Calculations on GaVO4 (C2/m) with MACE-MPA-0 (machine-learned potential) yield an atomic volume of 11.9 Å3/atom.